First-principles data

Compound & Space group & Theory & Density ρ [g/cm3] & Mean nearest-neighbor separation [Å] & Lattice parameter a [Å] & Cell parameter along the c axis [Å] & Average Sc-site bond length (6 nearest neighbors) [Å] \\
\hline
Zn2ScGa3O8 & R-3m & r2SCAN & 5.682 & 1.989 & 5.933 & 14.75 & 2.083 \\